transition-state theory on optB88-vdW//r2SCAN+rVV10 gives benzaldehyde adsorbed on clean W(110) (1.13 nm² cell) (remark: not checked against measurements) a Arrhenius activation energy of molecular desorption (250 °C) of 3.92 eV, a log10 of the rate constant of molecular desorption in s⁻¹ (150 °C) of -26.7, a log10 of the rate constant of molecular desorption in s⁻¹ (250 °C) of -17.8, a log10 of the rate constant of molecular desorption in s⁻¹ (350 °C) of -11.7 and a log10 of the rate constant of molecular desorption in s⁻¹ (450 °C) of -7.4.
transition-state theory on ωB97M-V//r2SCAN+rVV10 gives WF6 adsorbed on amorphous SiO2 with 4.1 OH per nm² (1.45 nm² cell) (remark: not checked against measurements; one patch of a glass that a learned potential made; the slab has a lower form) a Arrhenius activation energy of molecular desorption (250 °C) of 0.44 eV, a log10 of the rate constant of molecular desorption in s⁻¹ (150 °C) of 10.4, a log10 of the rate constant of molecular desorption in s⁻¹ (250 °C) of 11.5, a log10 of the rate constant of molecular desorption in s⁻¹ (350 °C) of 12.1 and a log10 of the rate constant of molecular desorption in s⁻¹ (450 °C) of 12.6.
transition-state theory on r2SCAN+rVV10 gives HfCl4 adsorbed on a full inhibitor layer of trichloro(propyl)silane (bound by Si(nPr)Cl3 → SiC3H7Cl* + 2 Cl*; 1.3 per nm²), less one molecule per cell, on clean Ru(0001) (1.57 nm² cell) (remark: not checked against measurements; with estimated vibrations) a Arrhenius activation energy of molecular desorption (250 °C) of 2.94 eV, a log10 of the prefactor of molecular desorption in s⁻¹ (250 °C) of 17.6, a log10 of the rate constant of molecular desorption in s⁻¹ (150 °C) of -17.4, a log10 of the rate constant of molecular desorption in s⁻¹ (250 °C) of -10.7 and a log10 of the rate constant of molecular desorption in s⁻¹ (350 °C) of -6.2.
transition-state theory on optB88-vdW//r2SCAN+rVV10 gives RuO4 adsorbed on a full inhibitor layer of hexafluoroacetylacetone (enol) (bound by Hhfac + NH2* → C5HO2F6* + NH3; 1.7 per nm²), less one molecule per cell, on amorphous Si3N4 film surface with NH2 and NH site densities of 4.3 and 4.3 nm⁻², respectively (1.16 nm² cell) (remark: not checked against measurements; one patch of a glass that a learned potential made; the slab has a lower form; with estimated vibrations) a Arrhenius activation energy of molecular desorption (250 °C) of 0.74 eV, a log10 of the rate constant of molecular desorption in s⁻¹ (150 °C) of 6.5, a log10 of the rate constant of molecular desorption in s⁻¹ (250 °C) of 8.3 and a log10 of the rate constant of molecular desorption in s⁻¹ (350 °C) of 9.4.
transition-state theory on rev-vdW-DF2//r2SCAN+rVV10 predicts that MoCl5 adsorbed on a full inhibitor layer of bis(dimethylamino)dimethylsilane (bound by SiMe2(NMe2)2 → SiC4H12N* + C2H6N*; 1.1 per nm²) on bare TiN(100) (1.78 nm² cell) (remark: not checked against measurements; with estimated vibrations) has a Arrhenius activation energy of molecular desorption (400 °C) of 3.44 eV, a log10 of the rate constant of molecular desorption in s⁻¹ (250 °C) of -13.8, a log10 of the rate constant of molecular desorption in s⁻¹ (400 °C) of -6.4 and a log10 of the rate constant of molecular desorption in s⁻¹ (550 °C) of -1.8.
transition-state theory on HSE06-D3(BJ)//r2SCAN+rVV10 predicts that HfCl4 adsorbed on a full inhibitor layer of (dimethylamino)trimethylsilane (bound by SiMe3(NMe2) + H* → SiC3H9* + C2H7N; 2.7 per nm²) on amorphous Al2O3 with 7.2 OH per nm² (1.11 nm² cell) (remark: not checked against measurements; one patch of a glass that a learned potential made; the slab has a lower form; with estimated vibrations) has a Arrhenius activation energy of molecular desorption (250 °C) of 0.93 eV, a log10 of the rate constant of molecular desorption in s⁻¹ (150 °C) of 7.5, a log10 of the rate constant of molecular desorption in s⁻¹ (250 °C) of 9.7 and a log10 of the rate constant of molecular desorption in s⁻¹ (350 °C) of 11.1.